IrGe4 (P3_121) by DFT (r2SCAN) → rms displacement at 298 K (Ir, c) 0.057 Å, rms displacement at 298 K (Ir, perpendicular to c) 0.059 Å, rms displacement at 298 K (Ge, c) 0.077 Å, rms displacement at 298 K (Ge, perpendicular to c) 0.080 Å
Sr3AlSb3 (Cmce), at 600 K by r2SCAN+rVV10 → median free path (heat carriers) 15 nm, median speed (heat carriers) 1.9 km/s, median lifetime (heat carriers) 7.7 ps